Simulation summary

r2SCAN run on Li4Ge2Si3O12 in #167 finished: net magnetization = 0.00 μ_B/atom
r²SCAN+rVV10 run on CuSn2Sb3 in #8 finished: net magnetization = 0.00 μ_B/atom
r²SCAN+rVV10 run on SrMg2In2 in #139 finished: net magnetization = 0.00 μ_B/atom
r2SCAN run on ZrWSi in #62 finished: net magnetization = 0.00 μ_B/atom
r²SCAN+rVV10 run on YSb3Te6 in R-3m finished: net magnetization = 0.00 μ_B/atom
r²SCAN+rVV10 run on Al4SnO7 in #31 finished: net magnetization = 0.00 μ_B/atom
r2SCAN run on Zr5Al2C3 in #166 finished: net magnetization = 0.00 μ_B/atom
r2SCAN run on Mg2Pd5Sn in #55 finished: net magnetization = 0.00 μ_B/atom
r²SCAN+rVV10 run on Pt5ZnAl2 in #65 finished: net magnetization = 0.00 μ_B/atom
HSE06 run on Ti3W2O12 in #60 finished: net magnetization = 0.00 μ_B/atom
r²SCAN+rVV10 run on Ga4Al2O9 in #165 finished: net magnetization = 0.00 μ_B/atom
r2SCAN run on HfPdGe in Pnma finished: net magnetization = 0.00 μ_B/atom
r²SCAN+rVV10 run on Ga2Se3 in #166 finished: net magnetization = 0.00 μ_B/atom
r²SCAN+rVV10 run on RaGaAlSe4 in #125 finished: net magnetization = 0.00 μ_B/atom
r2SCAN run on Ru2NbGe in I4/mmm (remark: the magnetic order is undecided) finished: net magnetization = 0.21 μ_B/atom
r²SCAN+rVV10 run on spinel Y2CdS4 in Fd-3m finished: net magnetization = 0.00 μ_B/atom
r²SCAN+U run on BaCu8Mg2V6O26 in #6 finished: net magnetization = 0.00 μ_B/atom
PBEsol run on ZnTi3N2 in #194 finished: net magnetization = 0.00 μ_B/atom
r2SCAN run on Ho3GaSe2 in Immm (remark: 4f moments left out) finished: net magnetization = 0.00 μ_B/atom
r²SCAN+rVV10 run on SrAl4 in #139 finished: net magnetization = 0.00 μ_B/atom
r2SCAN run on Sr2HfO4 in #138 finished: net magnetization = 0.00 μ_B/atom
r²SCAN+rVV10 run on Ba5In2Sb6 in #55 finished: net magnetization = 0.00 μ_B/atom
BEEF-vdW run on NdNiGa2 in #65 (remark: 4f moments left out) finished: net magnetization = 0.00 μ_B/atom
r2SCAN run on Y7Al24MoO48 in #5 (remark: the magnetic order is undecided) finished: net magnetization = 0.04 μ_B/atom